Simulation summary

AlB$_3$N$_2$As$_2$ in Pmm2, #25 by GGA-PBEsol (remark: doubtful: it includes the strain energy of another functional's geometry) => formation energy -0.10 eV atom⁻¹